DFT results

formula	symmetry	case	functional	longitudinal elastic stiffness given to AMSET [GPa]
Mg2ZnAs2	P3m1, no. 156	-	strained cells' stresses (r2SCAN+rVV10)	108
Ba3(BO3)As	P63/mmc, no. 194	-	strained cells' stresses (r2SCAN+rVV10)	92
chalcopyrite MgGeAs2	-	temperature: 900, bands: hse06, carriers: electrons, doping: 19	strained cells' stresses (r2SCAN)	99
Cu2CdSiTe2Se2	C2, no. 5	temperature: 600, bands: hse06, carriers: electrons, doping: 19	strained cells' stresses (r2SCAN)	93